rev-vdW-DF2 run on Sc2BiS [No. 166], (11-20) face, 5.7 Å thick layer finished: work function Φ = 4.1 eV
LDA run on NiAgAl3 [No. 160], (11-20) face, 8.5 Å thick layer finished: work function Φ = 4.3 eV
r2SCAN run on L12 Fe3Ga [No. 221], (311) face, 5.4 Å thick layer finished: work function Φ = 4.3 eV
PBEsol run on La3CoAl3Si2, (10-10)-oriented slab, slab thickness of about 12 Å, indexed in the ordered cell, La atoms nearest the surface replaced with Lu finished: work function Φ = 3.6 eV
HSEsol run on La3Rh2CuIn3 [No. 189], (10-10) face, 6.5 Å thick layer finished: work function Φ = 2.7 eV
r2SCAN+rVV10 run on NbPdSi [P-62m], (10-10) surface, 3.7 Å film finished: work function Φ = 4.7 eV
HSE06 run on CoFe [Pm-3m], (110) surface, 9.9 Å film finished: work function Φ = 4.7 eV
rev-vdW-DF2 run on BaSrPt [P3m1], (11-20) surface, 6.6 Å film finished: work function Φ = 2.7 eV